compound	space group	method	result	observed
defect chalcopyrite HgIn2Te4	I-4, no. 82	r²SCAN+rVV10	ρ 6.35 g cm⁻³; decomposition energy ΔEd (compound minus competing phases) -26 meV atom⁻¹; cohesion energy 2.67 eV/atom	density = 6.3 g/cm³ (defect chalcopyrite, structure assignment uncertain)
Ba2Sn	Fm-3m	DFT-HSE06	calculated minimum direct band gap 0.50 eV	-
F2O7Ru2Sr3	P2/c, no. 13	a test of r²SCAN's magnetic order (no splitting calculated)	HSE06 mean altermagnetic band splitting 0.000 eV	-
ClHg2	R-3m, no. 166	r²SCAN+D3	E_f -0.5 eV/atom	-
C2O6RbSc	R-3m, no. 166	DFT-HSE06	bulk modulus K at the HSE06 level 47 GPa; modulus of rigidity from HSE06 27 GPa; E (HSE06) 67 GPa	-
Al2CuNaO4	P-3m1, no. 164	DFT-r2SCAN	E_f -2.5 eV/atom	-
EuRh2Cd2	I4/mmm	DFT-r2SCAN	shear modulus of elasticity 22 GPa; E-modulus 60 GPa	-
CdCs2O2	I4/mmm, no. 139	DFT-r2SCAN	E_f -1.2 eV/atom	-
Cl6MoNaRb2	P-6m2, no. 187	DFT-r2SCAN	total magnetic moment per atom 0.0 Bohr magnetons per atom	-
V4Cr2C3H3	C2/m, no. 12	DFT-r2SCAN	shear modulus of elasticity 153 GPa; E-modulus 374 GPa	-
AgBaFe4O8	C2/m, no. 12	r²SCAN+U	total magnetic moment per atom 0.1 Bohr magnetons per atom	-
B3IrRu2Ta3	Pmma, no. 51	DFT-PBE	total magnetic moment per atom 0.0 Bohr magnetons per atom	-